We ran HSE06 on CsHgAlSe3 in P21/c and found that its calculated band gap is 2.94 eV.
We ran r²SCAN on Cu2HgTiSe4 in I-42m and found that its calculated band gap is 0.31 eV.
We ran HSE06 on Se2S in P2/c and found that its calculated band gap is 1.97 eV.
When Cs3YBiSb in Pmmm is calculated with HSE06, the calculated band gap is 0.00 eV.
We ran r²SCAN on SrCa3ZnSi7 in P-6m2 and found that its calculated band gap is 0.00 eV.
We ran HSE06 on RaIn4Se7 in Pc and found that its calculated band gap is 1.92 eV.
When AcSb in Fm-3m is calculated with r²SCAN, the calculated band gap is 0.10 eV.
We ran HSE06 on Pb2Be4O7 in P63mc and found that its calculated band gap is 3.73 eV.